Computed values

DFT (r2SCAN) run on Pd₆In₂As (P6̄2m) finished: unscreened Drude plasma energy = 4.72 eV, minimum Drude plasma frequency over polarization directions = 4.39 eV, plasmonic quality factor −ε1/ε2 at 633 nm = 0.16, percentage of solar radiation absorbed by an opaque slab = 41 %, light transmittance τv of a 10 nm layer = 23 %, hyperbolic spectral bandwidth Δ(ħω) = 0.00 eV
r2SCAN+U run on TlFeOsO6 (P312) finished: unscreened Drude plasma energy = 1.65 eV, minimum Drude plasma frequency over polarization directions = 1.53 eV, lowest-energy plasmon = 10.40 eV, percentage of solar radiation absorbed by an opaque slab = 70 %, light transmittance τv of a 10 nm layer = 52 %, hyperbolic spectral bandwidth Δ(ħω) = 0.00 eV
DFT (r2SCAN) run on MgGa2 (P63/mmc) finished: unscreened Drude plasma energy = 5.12 eV, minimum Drude plasma frequency over polarization directions = 4.43 eV, lowest-energy plasmon = 13.78 eV, percentage of solar radiation absorbed by an opaque slab = 35 %, light transmittance τv of a 10 nm layer = 5 %, hyperbolic spectral bandwidth Δ(ħω) = 0.00 eV
DFT (r2SCAN) run on Pd₃Au₂Sn₂ (C2/m) finished: unscreened Drude plasma energy = 6.00 eV, minimum Drude plasma frequency over polarization directions = 4.84 eV, plasmonic quality factor −ε1/ε2 at 633 nm = 0.48, percentage of solar radiation absorbed by an opaque slab = 33 %, light transmittance τv of a 10 nm layer = 29 %, hyperbolic spectral bandwidth Δ(ħω) = 0.00 eV
DFT (r2SCAN) run on InMo₆S₈ (R3̄) finished: unscreened Drude plasma energy = 1.66 eV, minimum Drude plasma frequency over polarization directions = 1.46 eV, lowest-energy plasmon = 21.98 eV, percentage of solar radiation absorbed by an opaque slab = 57 %, light transmittance τv of a 10 nm layer = 32 %, hyperbolic spectral bandwidth Δ(ħω) = 0.00 eV
DFT (r2SCAN) run on ZrTi4Rh5 (P4/mmm) finished: unscreened Drude plasma energy = 4.17 eV, minimum Drude plasma frequency over polarization directions = 2.11 eV, lowest-energy plasmon = 11.24 eV, percentage of solar radiation absorbed by an opaque slab = 43 %, light transmittance τv of a 10 nm layer = 30 %, hyperbolic spectral bandwidth Δ(ħω) = 0.00 eV
DFT (r2SCAN) run on CaLaPt₁₀Sb₂ (R3̄) finished: unscreened Drude plasma energy = 2.43 eV, minimum Drude plasma frequency over polarization directions = 2.28 eV, lowest-energy plasmon = 12.35 eV, percentage of solar radiation absorbed by an opaque slab = 40 %, light transmittance τv of a 10 nm layer = 18 %, hyperbolic spectral bandwidth Δ(ħω) = 0.00 eV
DFT (r2SCAN) run on RhCu₈Zn₆ (R3̄) finished: unscreened Drude plasma energy = 5.54 eV, minimum Drude plasma frequency over polarization directions = 5.02 eV, lowest-energy plasmon = 12.75 eV, plasmonic quality factor −ε1/ε2 at 633 nm = 0.78, percentage of solar radiation absorbed by an opaque slab = 29 %, light transmittance τv of a 10 nm layer = 30 %
r2SCAN+U run on Sr₂MnFeO₆ (Fm3̄m) finished: unscreened Drude plasma energy = 3.23 eV, lowest-energy plasmon = 1.52 eV, energy width of the transparent range above the plasmon = 0.00 eV, percentage of solar radiation absorbed by an opaque slab = 66 %, light transmittance τv of a 10 nm layer = 72 %, average imaginary part of the interband relative permittivity (800–2500 nm) = 4.7
DFT (r2SCAN) run on Sc4Pd2CuAl (R-3m) finished: unscreened Drude plasma energy = 3.86 eV, minimum Drude plasma frequency over polarization directions = 3.70 eV, lowest-energy plasmon = 12.93 eV, plasmonic quality factor −ε1/ε2 at 633 nm = 0.19, percentage of solar radiation absorbed by an opaque slab = 42 %, light transmittance τv of a 10 nm layer = 46 %
DFT (r2SCAN) run on Mg3Pd12Cu (P4/mmm) finished: unscreened Drude plasma energy = 5.20 eV, minimum Drude plasma frequency over polarization directions = 5.02 eV, plasmonic quality factor −ε1/ε2 at 633 nm = 0.56, percentage of solar radiation absorbed by an opaque slab = 30 %, light transmittance τv of a 10 nm layer = 27 %, hyperbolic spectral bandwidth Δ(ħω) = 0.00 eV
DFT (r2SCAN) run on LaMg₂Zn₃ (P6/mmm) finished: unscreened Drude plasma energy = 4.31 eV, minimum Drude plasma frequency over polarization directions = 4.07 eV, lowest-energy plasmon = 11.34 eV, plasmonic quality factor −ε1/ε2 at 633 nm = 0.44, percentage of solar radiation absorbed by an opaque slab = 35 %, light transmittance τv of a 10 nm layer = 19 %
DFT (r2SCAN) run on YIrSi (P2₁/c) finished: unscreened Drude plasma energy = 1.71 eV, minimum Drude plasma frequency over polarization directions = 1.57 eV, lowest-energy plasmon = 17.59 eV, percentage of solar radiation absorbed by an opaque slab = 50 %, light transmittance τv of a 10 nm layer = 25 %, hyperbolic spectral bandwidth Δ(ħω) = 0.00 eV
DFT (r2SCAN) run on Sr₂Au₆ZnAl (C2/m) finished: unscreened Drude plasma energy = 4.22 eV, minimum Drude plasma frequency over polarization directions = 3.37 eV, plasmonic quality factor −ε1/ε2 at 633 nm = 0.65, percentage of solar radiation absorbed by an opaque slab = 33 %, light transmittance τv of a 10 nm layer = 31 %, hyperbolic spectral bandwidth Δ(ħω) = 0.00 eV
DFT (r2SCAN) run on La₃Ta₂As₂N₄ (I4/mmm) finished: unscreened Drude plasma energy = 2.22 eV, minimum Drude plasma frequency over polarization directions = 0.29 eV, lowest-energy plasmon = 0.75 eV, onset of interband transitions = 0.51 eV, energy width of the transparent range above the plasmon = 0.32 eV, percentage of solar radiation absorbed by an opaque slab = 63 %
DFT (r2SCAN) run on La₄Ni₃Cu (Pmm2) finished: unscreened Drude plasma energy = 3.93 eV, minimum Drude plasma frequency over polarization directions = 3.10 eV, lowest-energy plasmon = 11.51 eV, plasmonic quality factor −ε1/ε2 at 633 nm = 0.16, percentage of solar radiation absorbed by an opaque slab = 40 %, light transmittance τv of a 10 nm layer = 24 %